| Crystal | Space group | System | Theory | Remark | Result |
|---|---|---|---|---|---|
| AgAl4Cu | P4/mmm | - | r2SCAN+SOC | - | calculated energy band gap 0.00 eV |
| IrCoCuAl | F-43m | - | PET-OMat-S (machine-learned potential) | - | cell volume per atom 12.7 Å3/atom |
| C40 Si2V | - | uniaxially strained by -1.2% along [11-20] | CHGNet 0.3.0 (machine-learned potential) | without LO-TO splitting | highest Γ-point phonon frequency 313 cm-1 |
| Al2Ru | Fddd | (001) in-plane biaxial strain of -3% | PET-MAD-S 1.6 (machine-learned potential) | - | minimum optical phonon frequency ω_min at the Γ point (imaginary modes negative) 138.6 cm-1 |
| Pb2Se3S | Pm | - | PET-OMat-S (machine-learned potential) | - | cell volume per atom 31.7 Å3/atom |
| Ga3PSb2 | P3m1 | - | OFR2 | - | formation enthalpy -0.21 eV per atom |
| Al3Os4Si | P4/mmm | in the Fe4Al3Si lattice | PBEsol+SOC | - | calculated energy band gap 0.00 eV |
| ordered Mg0.5Cd0.5Se | P-4m2 | (001) in-plane biaxial strain of -2.4% | DFT-LDA | - | calculated lowest direct band-gap energy E_dir 1.486 eV |
| Si5Sn | I-4m2 | uniaxially strained by +3% along [001] | WC | - | calculated energy band gap 0.15 eV |
| ordered Cd0.25Mg0.75S | Pmm2 | - | hybrid DFT (HSE06) | - | calculated lowest direct band-gap energy E_dir 3.662 eV |
| Sb2V | I4/mcm | in the FeSb2 lattice | DFT (r2SCAN) | - | minimum optical phonon frequency ω_min at the Γ point (imaginary modes negative) 102.8 cm-1 |
| B2Cu2S3Se | C2 | - | DFT (PBEsol) | - | polycrystalline transverse sound velocity 3.681 km/s; Debye temperature (elastic) 501.7 K |